| Crystal | Symmetry | Case | Functional | Result |
|---|---|---|---|---|
| Ta3WMo4N4 (tantalum tungsten molybdenum nitride) | P4mm, tetragonal | biaxially strained by +1.5% in the (001) plane | PET-MAD-S 1.6 (machine-learned potential) | E(ε) − E(0) 9.229 meV/atom; average in-plane normal stress (+ tensile, − compressive) 7.835 GPa |
| As1 S1 Se2 Tl3 | Cm, monoclinic | +1.6% strain applied along the [001] axis | LDA | E(ε) − E(0) 0.562 meV/atom; uniaxial stress (tension positive) 0.425 GPa |